Calculations on HfSiC2 [P63mc] (-0.8% biaxial strain in the (0001) plane) with DFT (PBEsol) yield a lowest zone-centre optic mode frequency (negative when imaginary) of 39.93 cm^-1.

With r2SCAN meta-GGA, we obtain for TaVN2 [P-6m2] (+1% biaxial strain in the (0001) plane) a lowest zone-centre optic mode frequency (negative when imaginary) of 216.6 cm^-1.

With SevenNet-l3i5+D3(BJ) (machine-learned potential), we obtain for Al₄TeSe₂S [P3m1] a lowest zone-centre optic mode frequency (negative when imaginary) of 18.29 cm^-1.

With DFT (PBE), we obtain for tetragonal perovskite strontium stannate a lowest zone-centre optic mode frequency (negative when imaginary) of -90.43 cm^-1, an average ε_∞ of 4.520 and a long-wavelength refractive index n_∞ averaged over polarisation directions of 2.126.

With PET-OMat-S (machine-learned potential), we obtain for CaCoCl₅ [C2/c] a lowest zone-centre optic mode frequency (negative when imaginary) of -42.93 cm^-1.

With WC, we obtain for cubic Laves phase ScAl₂ (+4.5% biaxial (001) strain at constant perpendicular cell length) a lowest zone-centre optic mode frequency (negative when imaginary) of 131.3 cm^-1.

Calculations on NaCuVO₄ [Cmcm] with PET-OMat-S (machine-learned potential) yield a lowest zone-centre optic mode frequency (negative when imaginary) of -96.67 cm^-1.

Calculations on YSi₂NbO₈ [I4̄] with SevenNet-0+D3(BJ) (machine-learned potential) yield a lowest zone-centre optic mode frequency (negative when imaginary) of 152.7 cm^-1.

With DFT (PBEsol), we obtain for InGaN₂ [P4̄m2] (-3% biaxial (001) strain at constant perpendicular cell length) a lowest zone-centre optic mode frequency (negative when imaginary) of 140.0 cm^-1.

With PBE+D4, we obtain for a free-standing 2D crystal of Sb₂Te₃ (antimony telluride) (both in-plane lattice constants changed by -2%) a lowest zone-centre optic mode frequency (negative when imaginary) of 48.76 cm^-1.

With MACE-MPA-0 (machine-learned potential), we obtain for Ca2FeNbO6 [P4/mmm] a lowest zone-centre optic mode frequency (negative when imaginary) of -94.60 cm^-1.

With DFT (PBE), we obtain for Na₂Ca₂AsSb [P4mm] a lowest zone-centre optic mode frequency (negative when imaginary) of -55.47 cm^-1.